Calculated properties

Formula; Symmetry; Case; Theory; Remark; Result; observed
Pt₅IrNb₂; I4/mmm; -1% [100] uniaxial strain; PBEsol; -; lowest optical phonon at the zone centre (negative if imaginary) 69.41 cm⁻¹; -
PtRhLu; Imma; -; MACE-MPA-0 (machine-learned potential); -; energy of formation -0.97 eV/atom; -
zinc-blende cadmium monosulfide; F-43m; [110]–[001] shear strain: +3%; evGW@r2SCAN; -; calculated smallest direct gap 2.421 eV; unstrained CdS (cubic, F-43m): band gap 2.5 eV (direct)
CdPb₂I₆; P-31m; pressurized to 6 GPa; CHGNet 0.3.0+D3(BJ) (machine-learned potential); doubtful: it relaxed to a cell whose proportions differ from the given one's by over 8%; volume 32.6 Å³/atom; -
ordered Ba₀.₂₅Ca₀.₇₅Se; Pm-3m; -; PET-OMAD-S (machine-learned potential); -; bulk modulus 48 GPa; -
ZnMg₂O₃; I4/mmm; -1.6% [001] uniaxial strain; r2SCAN; -; "energy relative to the unstrained cell 1.972 meV/atom; uniaxial stress, positive in tension -4.151 GPa"; -
Ir₆WNb; P-6m2; -; r2SCAN; -; volume 14.6 Å³/atom; -
Hg₄SSe₂Te; P-4m2; in the unit cell of Cd₄SSe₂Te; HSE06; -; calculated band gap 0.00 eV; -
SbCrO3; R3c; -; HISS; doubtful; largest spin moment on one atom 2.573 μB; -
RuIrCaSi₂; I-4m2; -; PET-OMAD-S (machine-learned potential); -; "shear modulus (Hill average) 73.57 GPa; Young's modulus (Hill average) 185.4 GPa; elastic constant C11 249.2 GPa; elastic constant C12 87.53 GPa; elastic constant C13 83.60 GPa; elastic constant C33 170.3 GPa"; -
InBNP; P3m1; pressurized to 5 GPa; PBEsol0; -; volume 13.1 Å³/atom; -
Ag₃Pd₅; Cmmm; +1.6% strain along the [010] axis, no transverse cell relaxation; HISS; -; calculated band gap 0.00 eV; -